Calculated properties

ZrNb3C4 [Pmmm, orthorhombic] | r2SCAN meta-GGA | formation energy -0.79 eV per atom
ordered BeSn0.5Ge0.5P2 [I-4, tetragonal] | PET-OMAD-S (machine-learned potential) | shear modulus (Hill average) 50.00 GPa | Young's modulus (Hill average) 124.0 GPa | elastic constant C11 127.1 GPa | elastic constant C12 55.77 GPa | elastic constant C13 55.65 GPa | elastic constant C33 128.6 GPa
Ga6Se5S [P3m1, trigonal], +1.6% uniaxial strain along [1-100] | r2SCAN+D3(BJ) | volume 24.2 Å³ per atom
LiNbO3-type zinc tin trioxide [R3c, rhombohedral], +4.5% uniaxial strain along [1-100] | DFT-LDA | volume 11.2 Å³ per atom
L12 Pt3Pd | GGA-PBEsol | bulk modulus 268 GPa
MgYPt2Al2 [P-3m1] | mBEEF | formation energy -1.12 eV per atom
ordered In2Si0.5Ge0.5STe2 [Amm2, orthorhombic], at 1.5 GPa | GGA-PBEsol | longest distance from Si to its first shell of neighbours 2.335 Å | change in volume -3.051 %
Sr2HfS4 [I4/mmm, tetragonal] | HSE06 hybrid DFT | calculated band gap 1.35 eV
CaBi [P63/mmc, hexagonal] | DFT-LDA | volume 32.6 Å³ per atom
Zr2CoSi2 [C2/m], +1.6% uniaxial strain along [010], other dimensions held | GGA-PBEsol (remark: without LO-TO splitting) | highest zone-center phonon 412 cm⁻¹
BeCdPb2P4 [I-4, tetragonal] | PET-OMAD-S (machine-learned potential) | elastic constant C44 38.47 GPa | Poisson's ratio (Hill average) 0.299 | longitudinal speed of sound in a polycrystal 4.107 km/s | transverse speed of sound in a polycrystal 2.200 km/s | elastic Debye temperature 256.2 K
Ag2In3Al3 [R32] | DFT-LDA (remark: doubtful) | density of states within about 0.2 eV of the Fermi level 0.403 states/eV per atom
NbRh2Pd [P4/mmm] | GGA-PBEsol | calculated band gap 0.00 eV
Ba3Hf2S7 [I4/mmm, tetragonal] | revTPSS | hole mass (harmonic mean over directions) 0.797 m_e
Zr4PdZn [P4/mmm] | HSE06 hybrid DFT | calculated band gap 0.00 eV
ordered Cs0.5K0.5AsO2 [C2, monoclinic] | GGA-PBEsol (remark: doubtful) | electron effective mass 0.95 electron masses